Calculations on an interstitial H2O (molecular or as 2 OH) in a-In-Ga-Zn-O with In:Ga:Zn = 3:1:2 (at a site beside a void where it rests at charge 0 as two hydroxyls, with O bonded to Ga at 1.86 Å, Zn at 2.02 Å, and O bonded to In at 2.11 Å, In at 2.33 Å) with HSE (remark: a learned potential made the glass; not checked against measurements, and a related check on crystals missed; one site in one model) yield an E(2 OH) − E(intact molecule) of -0.73 eV. With DLPNO-CCSD(T)/CBS//B3LYP-D4 plus ωB97M-V/SMD solvation, we obtain for aqueous Si-N bond scission in Si(NH₂)₃-NHSiH₃ (a cluster representing silicon nitride) by HF in the presence of H₃O⁺ (3 extra explicit H2O, [preassociated etchant] = 1 M, associative alternative to the lowest-energy path found) (remark: this method missed its lab check; ωB97M-V's Si-N barriers are far below those from measured etch rates) a Gibbs free energy of activation ΔG‡ at 25 °C for the greatest climb from the reactants or any previously reached minimum of 69.7 kJ/mol. Calculations on P21/c Hf₀.₅Zr₀.₅O₂ co-doped with 6.25% Al and 6.25% Sc on the cation sublattice, charge-compensated by vacancies on 3.12% of O sites (cell and ions relaxed to zero stress, single Hf₁₄Zr₁₄Al₂Sc₂O₆₂ SQS cell) with r²SCAN (remark: not checked against measurements) yield a shortest pseudocubic lattice parameter of 5.108 Å, a length of the middle pseudocubic axis of 5.166 Å and a longest pseudocubic lattice parameter of 5.289 Å. With B2GP-PLYP-D3(BJ)//ωB97X-D3(BJ), we obtain for the gas-phase electron-impact dissociative ionization e + BCl₃(NH₃) → BCl₃⁺ + NH₃ + 2e (remark: not checked against measurements) a thermochemical threshold E_th(0 K) of 12.37 eV.